DFT results

compound, case, method, result
gaseous SO2I2, name: diiododioxosulfur, ωB97X-D3(BJ), S–O distance (center to ligand) 1.426 Å; S–I distance (center to ligand) 2.399 Å; I–S–I valence angle 102 °; ∠I–S–O 108 °; O–S–O valence angle 122 °
gaseous SO2F, name: fluorodioxosulfur, ωB97X-D3(BJ), S–O distance (center to ligand) 1.433 Å; R_S–F 1.584 Å; ∠F–S–O 107 °; O–S–O valence angle 123 °
gaseous SO2Cl2, -, PBE0-D3(BJ), "S-O bond distance, center to ligand 1.416 Å; S-Cl bond distance, center to ligand 2.013 Å; IAO partial charge of the central S atom 2.06 e; Q_Bader of the central S 2.95 e"
gaseous SO⁺, "doublet, cation of: sulfur monoxide", ωB97X-D3(BJ), R_S–O 1.413 Å